r2SCAN gives AsB6P2Sb3 (P3m1, No. 156) an elastic constant C33 of 349.0 GPa, an elastic constant C44 of 93.12 GPa, a VRH Poisson's ratio of 0.152, an empirical Vickers hardness estimate of 17.13 GPa, a longitudinal sound speed in the polycrystalline material of 7.320 km s⁻¹ and a shear sound speed (polycrystalline) of 4.689 km s⁻¹.
SG4 predicts that AlB8Mg3 (P6/mmm, No. 191) has an elastic constant C33 of 311.9 GPa, an elastic constant C44 of 64.31 GPa, a VRH Poisson's ratio of 0.194, a longitudinal sound speed in the polycrystalline material of 10.89 km s⁻¹, a shear sound speed (polycrystalline) of 6.707 km s⁻¹ and a Debye temperature (elastic) of 1054 K.